Computed values

r2SCAN meta-GGA gives P at the Σ13 symmetric tilt grain boundary of fcc Cu with boundary plane (431) and tilt axis [-111] (one solute atom per 0.98 nm²) (remark: not checked against measurements) a free-surface segregation energy, ΔE_seg^FS, relative to substitutional solute in bulk Cu, with the solute where cleavage leaves it (negative = segregation favored) of -1.55 eV.
RPBE gives Cl on Se's site next to Cl on Se's site in 2H-WSe2 in P63/mmc (2H polytype, at the measured lattice, charge 0, D3h symmetry, atom: one of the defect's two Cl, with 3 W as neighbours) (remark: the structure may be metastable in r2SCAN) a highest single-atom vibrational wavenumber with all other atoms frozen of 231 cm^-1.
PBEsol with a finer k-mesh on r2SCAN+rVV10 geometries gives a short-circuited Ru(0001)/wurtzite Al0.86B0.14N(0001)/Ru(0001) capacitor (8 cation planes thick, ordered alloy with zigzag chains of the rarer cation, hcp Ru strained to fit the film, single domain) (remark: the same calculation in HSE06 missed its lab check; an interface reacted) a φ_Bn at the interface where P points from the electrode into the film of 2.45 eV, an electron barrier height for polarization directed toward the interface of 3.07 eV, a hole barrier Φ_h at the interface with negative bound polarization charge of 2.04 eV and a p-type SBH (polarization into the interface) of 1.42 eV.
r2SCAN+rVV10//rev-vdW-DF2 predicts that the reaction Ru(tmm)(CO)3* → Ru(CH2C(CH)CH2)(CO)3* + H* on Al-terminated RuAl(100) precovered with 14.9 Al per nm² (1.61 nm² cell, tmm: trimethylenemethane) (remark: the same calculation in rev-vdW-DF2 missed its lab check on clean surfaces' barriers; the surface itself rearranges; the layer is metastable; a lower path, on which other bonds change too, may exist) has an E_a,app (from the gas-phase reactant) of -0.16 eV.